{"formula": "(0001) face of wurtzite-structure ZnO after hydroxylation, carrying 5.6 OH bridges per nm²", "case": "O atom (in HO2; bonded to O, and to Zn of the surface; accepting an H bond from O) of reacted H2O2 (split into HO2 (on Zn) and H (on O)), surface coverage 0.92 nm⁻²", "xc": "r2SCAN ΔSCF on r2SCAN+rVV10 geometries", "remark": "the slab has an unscreened polarization field; the slab's own field lowers the top's lines by roughly 0.2 eV against the substrate's; other products may be lower; less sure, as electrons probably drifted into a level that the hole pulls down", "core-level O 1s binding energy (from the vacuum level of the adsorbate-free surface, calibrated to one measured line) [eV]": 534.68, "core-level O 1s binding-energy shift (relative to the substrate's own line) [eV]": 1.41}
{"formula": "clean monoclinic HfO2(-111) slab", "case": "O atom (in C11H10Co2O5; bonded to C; one of 3 alike) of the adsorbed product of the step CCTBA → CO* + C11H10Co2O5* (CCTBA dissociates at its Co-C bond), surface coverage 0.76 nm⁻²", "xc": "r2SCAN ΔSCF on r2SCAN+rVV10 geometries", "remark": "its lab check passed, but had no case like this; the product may have lower forms; less sure, as electrons probably drifted into a level that the hole pulls down", "core-level O 1s binding energy (from the vacuum level of the adsorbate-free surface, calibrated to one measured line) [eV]": 538.91, "core-level O 1s binding-energy shift (relative to the substrate's own line) [eV]": 3.43, "final-state (screening) part of the O 1s shift (relative to the substrate's own line) [eV]": 0.86}
{"formula": "hydroxylated α-Al2O3(0001) slab carrying 15.3 bridging OH groups per square nanometer of surface", "case": "surface O atom (bonded to 2 Al, and to Al of the adsorbate; accepting an H bond from O; 0.1 Å above the adsorbate-free surface's top heavy atom) beside the adsorbed product of the step O-AlEt2* + H2O2 → O-AlEt(OEt)* + H2O (earlier: AlEt3 monomer binds at O-H and loses Et as C2H6), surface coverage 0.73 nm⁻²", "xc": "r2SCAN ΔSCF on r2SCAN+rVV10 geometries", "remark": "its lab check passed, but had no case like this; the product may have lower forms", "core-level O 1s binding energy (from the vacuum level of the adsorbate-free surface, calibrated to one measured line) [eV]": 534.05, "core-level O 1s binding-energy shift (relative to the substrate's own line) [eV]": -0.19, "initial-state part of the O 1s shift (relative to the substrate's own line) [eV]": -0.46, "final-state (screening) part of the O 1s shift (relative to the substrate's own line) [eV]": 0.27}
{"formula": "α-cristobalite SiO2(101) surface with 4.9 single silanol groups per nm²", "case": "surface O atom (bonded to H and Si, and to Al of the adsorbate; 0.2 Å above the adsorbate-free surface's top heavy atom) beside intact adsorbed Al(tBu)3, surface coverage 0.61 nm⁻²", "xc": "PBEsol ΔSCF on r2SCAN+rVV10 geometries", "remark": "its lab check passed, but had no case like this", "core-level O 1s binding energy (from the vacuum level of the adsorbate-free surface, calibrated to one measured line) [eV]": 539.16, "core-level O 1s binding-energy shift (relative to the substrate's own line) [eV]": 1.22}
{"formula": "hydroxylated monoclinic ZrO2(001) surface (7.5 bridging OH/nm²)", "case": "surface O atom (bonded to H and 2 Zr; accepting an H bond from O, donating an H bond to O; 0.2 Å below the adsorbate-free surface's top heavy atom) beside reacted acetic acid (split into C2H3O2 (on Zr) and H (on O)), surface coverage 0.93 nm⁻²", "xc": "HSE06 ΔSCF on r2SCAN+rVV10 geometries", "remark": "its lab check passed, but had no case like this; other products may be lower", "core-level O 1s binding energy (from the vacuum level of the adsorbate-free surface, calibrated to one measured line) [eV]": 536.20, "core-level O 1s binding-energy shift (relative to the substrate's own line) [eV]": 1.15}
{"formula": "bare Mo(110)", "case": "O atom (in C14H20HfO; bonded to C and Hf) of reacted Hf(MeCp)2Me(OMe) (rearranged), coverage 0.65 per nm²", "xc": "r2SCAN ΔSCF on r2SCAN+rVV10 geometries", "remark": "its lab check passed, but had no case like this; other products may be lower", "core-level O 1s binding energy (from the Fermi level, calibrated to one measured line) [eV]": 531.32}
{"formula": "hydroxyl-covered anatase TiO2(001) with a terminal OH density of 4.7 × 10¹⁴ cm⁻²", "case": "surface O atom (bonded to 2 H and Ti; donating an H bond to O; 0.1 Å above the adsorbate-free surface's top heavy atom) beside reacted SiH2I2 (split into H2ISi (on O) and I (on Ti)), surface coverage 0.78 nm⁻²", "xc": "r2SCAN ΔSCF on r2SCAN+rVV10 geometries", "remark": "its lab check passed, but had no case like this; the real surface's full reconstruction is left out; other products may be lower", "core-level O 1s binding energy (from the vacuum level of the adsorbate-free surface, calibrated to one measured line) [eV]": 538.92, "core-level O 1s binding-energy shift (relative to the substrate's own line) [eV]": 3.27, "initial-state part of the O 1s shift (relative to the substrate's own line) [eV]": 1.22, "final-state (screening) part of the O 1s shift (relative to the substrate's own line) [eV]": 2.05}
{"formula": "a-Ta2O5 (4.7 OH/nm²)", "case": "surface O atom (bonded to Ta; accepting an H bond from N; 0.4 Å below the adsorbate-free surface's top heavy atom) beside the adsorbed product of the step O-Zr(NMe2)3* + H2O → O-Zr(NMe2)2(OH)* + HNMe2 (earlier: Zr(NMe2)4 binds at O-H and loses NMe2 as HNMe2), surface coverage 0.79 nm⁻²", "xc": "HSE06 ΔSCF on r2SCAN+rVV10 geometries", "remark": "its lab check passed, but had no case like this; one small patch, and a learned potential made the glass; the surface is metastable, as it has a lower form; one NMe2 had taken a further hydrogen beforehand, which the equation doesn't show; the product may have lower forms", "core-level O 1s binding energy (from the vacuum level of the adsorbate-free surface, calibrated to one measured line) [eV]": 534.38, "core-level O 1s binding-energy shift (relative to the substrate's own line) [eV]": -0.93}